Computed values

compound; space group; case; method; result
Cd5ZnSSe5; R3; -1% biaxial strain in the (0001) plane; HSE12s; "calculated Eg (direct) 1.853 eV; elastic strain energy 1.638 meV per atom; average in-plane normal stress (+ tensile, − compressive) -0.970 GPa"
Ba2SrB2O6; C2/m; -; GGA-PBEsol; B0 82 GPa
NiPtAu8; #83; -; GGA-PBEsol; "Voigt–Reuss–Hill shear modulus 32.90 GPa; polycrystalline Young's modulus (Hill) 93.30 GPa; highest zone-center phonon frequency of the computed cell 166.9 cm^-1; enthalpy of mixing ΔH_mix from the I4/m end members PtAu4 and NiAu4 -1.843 meV per atom; Poisson's ratio from the Hill-averaged bulk and shear moduli 0.418; polycrystalline longitudinal sound velocity 3.521 km s⁻¹"
Rb2TiBr4Cl2; #139; -; DFT-LDA; "mean electronic dielectric constant ε∞ 3.940; mean long-wavelength refractive index 1.985"